| Compound | Symmetry | Case | Theory | Remark | Result |
|---|---|---|---|---|---|
| low-density amorphous InGaZnO₄ (5.53 g/cm³) | - | O atom (bonded to 2 In and 2 Ga; 3.88 Å from the defect) at an O vacancy holding two H (charge +2; as one H on metal and a hydroxyl; the missing O was bonded to 2 In, 1 Ga and 1 Zn; nearest metals Ga at 1.7 Å, Zn at 2.0 Å, In at 2.6 Å, In at 2.9 Å and Ga at 3.1 Å) | r2SCAN | not checked against measurements; a learned potential made the glass; without the cell's charged background, about 0.2 eV higher per unit of positive charge; with the core hole its sign may differ | initial-state O 1s core-level shift (CLS) from the mean O binding energy in the defect-free film 0.19 eV; initial-state contribution to the O 1s binding energy shift, referenced to the same atom with no defect present 0.12 eV |
| amorphous SiO2 with 4.1 OH per nm² | - | bis(tert-butylimido)bis(dimethylamido)molybdenum adsorbed on a full inhibitor layer of acetic acid (bound by AcOH + OH* → C2H3O2* + H2O; 3.4 per nm²), 1.45 nm² cell | rev-vdW-DF2//r2SCAN+rVV10 | not checked against measurements; one patch of a glass that a learned potential made; the slab has a lower form | adsorption energy of the intact molecule, negative when bound -0.77 eV |
| trigonal Te | P3₁21, #152 | F_Te | HSE06 | an unsure finite-size correction; spin-orbit coupling matters here, and is left out; a charge may not be stable; this method missed its lab check | (+1/0) thermodynamic transition level above the valence band edge 0.22 eV; (+1/0) thermodynamic transition level below the conduction band edge 0.51 eV; (0/-1) thermodynamic transition level above the valence band edge 0.25 eV; (0/-1) thermodynamic transition level below the conduction band edge 0.47 eV |
| a-InGaZnO (In:Ga:Zn = 1:1:4) | - | O atom (bonded to 1 Ga and 3 Zn; 3.14 Å from the defect) at an O vacancy (charge 0; the missing O was bonded to 1 Ga and 3 Zn; nearest metals Zn at 1.5 Å, Ga at 1.6 Å, Zn at 2.2 Å, Zn at 2.6 Å and Zn at 2.8 Å) | LAK on r2SCAN geometries | such values missed their lab check; a learned potential made the glass; includes a lasting rearrangement of the glass | ¹⁷O quadrupolar coupling constant C_Q 2.85 MHz |
| Ni₅Al₃ intermetallic | Cmmm, #65 | chemical (antisite) disorder, long-range order parameter 0.76, where 1 is ordered and 0 random | r2SCAN on PBEsol geometries | a cell changed shape, which a film might not allow | approximate relative contribution of aluminum to the PDOS at E_F 4 %; approximate relative contribution of nickel to the PDOS at E_F 96 % |
| oxygen vacancy in amorphous In–Ga–O (In:Ga = 3:1) | - | 180-atom sample no. 8, Fermi level at the conduction band minimum, against ½O2 | HISS | a learned potential made the glass; not checked against measurements; corrected for the glass's own relaxation | min. E_f over sites (charge state +2) 1.98 eV |
| hydrogenated amorphous silicon carbon nitride (SiCN:H) with 39 at.% H (model composition Si₃₆N₂₂C₂₈H₅₄) | - | reaction Si-N + H2S → Si-SH + H-N of one molecule with one Si-N bond, at one 1.71 Å bond picked for a low transition state, with the attacked Si bonded to 4 N, and the leaving N to 1 H and 2 Si at angles of 112° and 127° to the bond | PBE0-D3(BJ) on r2SCAN+rVV10 geometries | barely checked against measurements; the glass is a bond-switching model; probably about 0.2 eV too low, to judge by coupled cluster on molecules; the attacked bond doesn't fully break; a higher saddle may lie on the way; the product is barely a minimum | barrier height ΔE‡ relative to the infinitely separated molecule and glass 0.06 eV; ΔE‡ relative to the molecule's lowest minimum beside the bond 0.52 eV |
| gas-phase dissociative electron attachment e⁻ + GeMe3(dmae) → GeMe2(dmae)⁻ + CH3 | - | dmae: 2-dimethylaminoethoxo | PBE0-D3(BJ)//ωB97X-D3(BJ) | not checked against measurements | thermochemical threshold E_th(0 K) 1.81 eV |